Q: What does rev-vdW-DF2 give for Mo-site Al paired with a neighbouring S vacancy in free-standing ML 2H-MoS2 (remark: not checked against measurements)?
A: The formation energy when neutral (from fcc Al, bcc Mo and α-S) is 4.71 eV.